DFT results

compound	space group	case	functional	remark	heat of solution without zero-point correction [eV]	energy of dissolution (r2SCAN ZPVE included) [eV]
Ni3Al	Pm-3m	F trapped at a vacancy of Al, F next to 1 Al and 2 Ni, one Ni atom moved from its own site to a site of Al, including the vacancy's formation, F taken from HF with release of H2, removed Al referred to the pure element	PBEsol on rescaled r2SCAN geometries	not checked against measurements; run without spin, though r2SCAN would give the crystal moments	5.12	5.04